We ran DFT-r2SCAN on Li2Mg2In [R-3m] and found that its mass per unit volume is 2.90 g/cm3, its energy relative to the most stable decomposition products is 15 meV/atom, its cohesive energy (E_coh) is 2.02 eV per atom and its DOS at the Fermi level is 0.22 per eV per atom.
When CdGeN2 [Pna21, orthorhombic] is calculated with DFT-r2SCAN, the ΔE_f is -0.10 eV per atom.
We ran DFT-r2SCAN on intermetallic KIn2 [Imma, orthorhombic] and found that its volume per atom is 31.9 A^3/atom.
When rhodium boride (Rh2B) [Pnma, orthorhombic] is calculated with DFT-r2SCAN, the net spin moment is 0.00 Bohr magnetons per atom.
We ran Boltzmann equation in PET-MAD, on a structure that the potential relaxed and DFT didn't on PtB2S4 [I4/m, tetragonal] (temperature: 300) and found that its relative weight of the Wigner coherence term in κ_lat at 300 K (BTE with an ML interatomic potential) is 0.0 %, its 4-phonon scattering normalised by total scattering for heat-transporting modes at 300 K (phonon Boltzmann equation, MLFF) is 4 % and its phonon mean free path at 50% cumulative lattice thermal conductivity at 300 K (BTE, machine-learning potential) is 211.9 nm.
When NbS2Br2 [C2/m, monoclinic] is calculated with optB86b-vdW, the mass per unit volume is 4.35 g/cm3 and the energy relative to the most stable decomposition products is -42 meV/atom.
When Ir3ZnGa2 [P4/mmm] is calculated with a learned potential, quasi-harmonic to first order, on a structure that the potential relaxed and DFT didn't, the mean linear thermal expansivity at 300 K calculated with a machine-learned force field (MLFF) is 9.4 ppm/K, the mean linear thermal expansion coefficient from 300 to 1000 K predicted by a machine-learning potential is 9.8 ppm/K, the mean Grüneisen constant at 300 K using a machine-learned force field is 2.30, the thermal pressure coefficient at 300 K from a machine-learning potential is 6.60 MPa/K, the linear thermal expansion coefficient along the a axis at 300 K from a machine-learning potential is 9.5 ppm/K and the MLIP-predicted axial thermal expansion coefficient α_b at 300 K is 9.5 ppm/K.
We ran DFT (LDA) on intermetallic CsCd5Tl4 [P6mm, hexagonal] and found that its net spin moment is 0.00 Bohr magnetons per atom.